DFT results

HISS gives a substitutional Cr impurity at the Al site in aluminum nitride (AlN) (N↑ − N↓ equivalent to 2 μB at q = +1 and 3 μB at q = 0) (remark: such values missed their lab check) an emission width at 0 K (electron capture at charge +1) of 0.69 eV and an emission width at 0 K (hole capture at charge 0) of 0.63 eV.

HSE06 gives a native Si interstitial in beta-silicon carbide (N↑ − N↓ equivalent to 0 μB at q = +4 and 1 μB at q = +3) (remark: depends on the cell's size; such values missed their lab check) an emission width at 0 K (electron capture at charge +4) of 0.26 eV and an emission width at 0 K (hole capture at charge +3) of 0.28 eV.

r2SCAN gives Rh on Hf's site in HfZrO4 [Pc] (net spin 2 μB at charge +1 and 1 μB at charge 0) (remark: such values missed their lab check) an emission width at 0 K (electron capture at charge +1) of 0.47 eV.

HSE06 gives a defect pair of a substitutional N impurity at the O site and an O monovacancy in m-hafnia (at O sites with 4 Hf neighbors (average 2.20 Å) and 3 Hf neighbors (average 2.08 Å), spin moment 0 μB in the +1 charge state and 1 μB in the 0 charge state) (remark: the host also self-traps holes; such values missed their lab check) an emission width at 0 K (hole capture at charge 0) of 0.51 eV.

r2SCAN predicts that a substitutional Cu impurity at the B site in zinc blende boron nitride (N↑ − N↓ equivalent to 3 μB at q = +1 and 2 μB at q = 0) (remark: such values missed their lab check) has an emission width at 0 K (electron capture at charge +1) of 0.44 eV.

DD-r2SCAN gives Co on Al's site in rhombohedral LaAlO3 [R-3c] (net spin 3 μB at charge -1 and 2 μB at charge -2) (remark: a lower electronic state was found; such values missed their lab check) an emission width at 0 K (hole capture at charge -2) of 0.52 eV.

r2SCAN gives a defect pair of a substitutional Mo impurity at the In site and an In monovacancy in bixbyite indium(III) oxide (first In site 6-coordinate by O, mean 2.19 Å, second In site 6-coordinate by O, mean 2.19 Å, spin-only moments 0 μB (charge +2) and 1 μB (charge +1), charge +1 in a higher-lying local minimum) (remark: one charge is never the lowest (negative U); the host also self-traps holes; such values missed their lab check) an emission width at 0 K (hole capture at charge +1) of 0.43 eV.

HISS predicts that a substitutional N impurity at the O site in alpha-quartz germania [#152] (N↑ − N↓ equivalent to 2 μB at q = +1 and 1 μB at q = 0) (remark: the same atoms are lower as another defect; such values missed their lab check) has an emission width at 0 K (electron capture at charge +1) of 0.62 eV.

DD-r2SCAN gives a substitutional Bi impurity at the Al site in α-aluminum oxide (N↑ − N↓ equivalent to 1 μB at q = -1 and 0 μB at q = -2) (remark: such values missed their lab check) an emission width at 0 K (hole capture at charge -2) of 0.69 eV.

HSE06 gives a substitutional Bi impurity at the Ti site in anatase (titania) (N↑ − N↓ equivalent to 1 μB at q = 0 and 0 μB at q = -1) (remark: one charge is never the lowest (negative U); the host also self-traps holes; such values missed their lab check) an emission width at 0 K (hole capture at charge -1) of 0.54 eV.

DD-r2SCAN gives a defect pair of a substitutional Al impurity at the Si site and a substitutional C impurity at the Si site in beta-silicon nitride (spin magnetic moments of 1 and 0 μB in charge states 0 and -1, respectively, metastable in charge state 0) (remark: such values missed their lab check) an emission width at 0 K (electron capture at charge 0) of 0.69 eV.

HSE06 gives a defect pair of a substitutional Mn impurity at the Ga site and a N monovacancy in gallium(III) nitride (GaN) (N↑ − N↓ equivalent to 3 μB at q = +2 and 4 μB at q = +1) (remark: such values missed their lab check) an emission width at 0 K (electron capture at charge +2) of 0.45 eV.